Computed values

| crystal | system | method | remark | result |
|---|---|---|---|---|
| amorphous 1:4:1 indium-gallium-zinc oxide | O atom (bonded to 2 Ga and 1 Zn; 3.10 Å from the defect) at an O vacancy (charge 0; the missing O was bonded to 1 In, 1 Ga and 1 Zn; nearest metals Ga at 1.5 Å, In at 1.6 Å, Zn at 2.2 Å, Ga at 3.3 Å and Ga at 3.6 Å) | r2SCAN meta-GGA | such values missed their lab check; a learned potential made the glass | nuclear quadrupole coupling constant C_Q of ¹⁷O 6.16 MHz; EFG tensor asymmetry 0.41 |
| amorphous gallium-zinc oxide (1:2 Ga:Zn) | O atom (bonded to 1 Ga and 2 Zn at 1.84 to 1.86 Å), defect-free, quenched sample 6 | LAK on r2SCAN geometries | such values missed their lab check; a learned potential made the glass | nuclear quadrupole coupling constant C_Q of ¹⁷O 3.08 MHz |
| amorphous 2:1:2 indium-gallium-zinc oxide | O atom (bonded to 3 In; to 3 In and 1 Ga without the defect; 3.75 Å from the defect) at interstitial H (charge +1; as a hydroxyl; nearest metals Zn at 2.5 Å, In at 2.6 Å, In at 2.7 Å, Zn at 2.9 Å and In at 3.1 Å) | HSE06 on r2SCAN geometries | such values missed their lab check; a learned potential made the glass | nuclear quadrupole coupling constant C_Q of ¹⁷O 3.52 MHz |
| amorphous In-Zn oxide (In:Zn = 1:5) | O atom (bonded to 2 In and 1 Zn at 1.92 to 2.14 Å), defect-free, quenched sample 6 | r2SCAN with semicore states | such values missed their lab check; a learned potential made the glass; the sign means little, as η is near 1 | nuclear quadrupole coupling constant C_Q of ¹⁷O 3.42 MHz |
| Ga2O3 with an amorphous structure | O atom (bonded to 3 Ga at 1.83 to 1.96 Å), defect-free, quenched sample 7 | r2SCAN with semicore states | such values missed their lab check; a learned potential made the glass | nuclear quadrupole coupling constant C_Q of ¹⁷O 6.14 MHz |
| amorphous indium-zinc oxide (1:2 In:Zn) | O atom (bonded to 1 In and 4 Zn; to 1 In and 3 Zn without the defect; 3.31 Å from the defect) at an O vacancy (charge 0; the missing O was bonded to 5 Zn; nearest metals Zn at 1.7 Å, Zn at 1.8 Å, Zn at 2.0 Å, Zn at 2.1 Å and Zn at 2.5 Å) | r2SCAN meta-GGA | such values missed their lab check; a learned potential made the glass; it may ionize in a larger cell | nuclear quadrupole coupling constant C_Q of ¹⁷O 1.64 MHz; EFG tensor asymmetry 0.86 |
| amorphous indium-zinc oxide (5:1 In:Zn) | O atom (bonded to 4 In; 3.92 Å from the defect) at an O vacancy with one H 2.8 Å away (charge -1; as H on metal; the missing O was bonded to 2 In and 1 Zn; the metals nearest to the vacant site are In at 1.8 Å, Zn at 1.9 Å, In at 2.5 Å, Zn at 2.7 Å and In at 3.6 Å) | HSE06 on r2SCAN geometries | such values missed their lab check; a learned potential made the glass; it may ionize in a larger cell; metals trap two of the electrons, and in HSE06 such forms are almost never as stable as charge +1 | nuclear quadrupole coupling constant C_Q of ¹⁷O -4.51 MHz |
| amorphous indium-gallium oxide (1:1 In:Ga) | O atom (neighbours Ga at 1.92 Å (which has 6 O), In at 2.03 Å (4 O), In at 2.20 Å (6 O); 3.03 Å from the defect) at an O vacancy (charge 0; the missing O was bonded to 1 In and 2 Ga; nearest metals In at 1.3 Å, Ga at 1.6 Å, In at 3.5 Å, Ga at 3.5 Å and Ga at 3.5 Å) | HSE06 on r2SCAN geometries | such values missed their lab check; a learned potential made the glass; includes a lasting rearrangement of the glass | nuclear quadrupole coupling constant C_Q of ¹⁷O 6.34 MHz; EFG tensor asymmetry 0.85 |
| InGaZnO4 quenched into the amorphous state at 3 K ps⁻¹ | O atom (bonded to 2 In, 1 Ga and 1 Zn; 3.40 Å from the defect) at interstitial H (charge +1; as a hydroxyl; nearest metals Zn at 2.3 Å, Zn at 2.4 Å, Zn at 2.5 Å, Ga at 2.6 Å and In at 2.9 Å) | r2SCAN meta-GGA | such values missed their lab check; a learned potential made the glass; includes a lasting rearrangement of the glass | nuclear quadrupole coupling constant C_Q of ¹⁷O 1.81 MHz; EFG tensor asymmetry 0.87 |
| amorphous 1:1:4 indium-gallium-zinc oxide | O atom (bonded to 4 Zn; 3.67 Å from the defect) at an O vacancy (charge +2; the missing O was bonded to 1 Ga and 2 Zn; nearest metals Zn at 2.1 Å, Zn at 2.3 Å, Ga at 2.9 Å, Zn at 3.1 Å and Zn at 3.2 Å) | LAK on r2SCAN geometries | such values missed their lab check; a learned potential made the glass | nuclear quadrupole coupling constant C_Q of ¹⁷O -2.22 MHz |
| amorphous In-Ga-Zn oxide (In:Ga:Zn = 2:3:1) | O atom (bonded to 3 Ga at 1.85 to 1.92 Å), defect-free, quenched sample 7 | r2SCAN with semicore states | such values missed their lab check; a learned potential made the glass | nuclear quadrupole coupling constant C_Q of ¹⁷O 6.24 MHz |
| amorphous 1:3:6 indium-gallium-zinc oxide | O atom (bonded to 1 Ga and 3 Zn at 1.87 to 2.06 Å), defect-free, quenched sample 5 | r2SCAN with semicore states | such values missed their lab check; a learned potential made the glass; the sign means little, as η is near 1 | nuclear quadrupole coupling constant C_Q of ¹⁷O 1.84 MHz |